First-principles data

[rVV10] CaO4W [I41/a, no. 88], rhodium at the tungsten position, 12.5% Rh: net spin moment of the cell = 1.004 μB, largest spin moment on one atom = 0.408 μB
[HISS] BaOsO3 [Pm-3m], neutral Ba vacancy, 35-atom cell (remark: doubtful): net spin moment of the cell = 16 μB
[GGA-PBEsol] cubic BAs [F-43m], Cr substituting for B, 1 in 27: net spin moment of the cell = 3 μB, largest spin moment on one atom = 2.469 μB
[r²SCAN] F6InLa [Fm-3m, no. 225], oxygen at the fluorine position, 1 in 24: net spin moment of the cell = 1 μB, largest spin moment on one atom = 0.898 μB